Computed values

formula, space group, theory, electron IMFP at 5 eV (G0W0) [nm], G0W0 quasiparticle lifetime of holes 2 eV below the Fermi level [fs], "hole λ_inel (2 eV, G₀W₀) [nm]"
3R-NbS2, "R3m, no. 160", G0W0 from r²SCAN, 0.4, 3.1, 1.0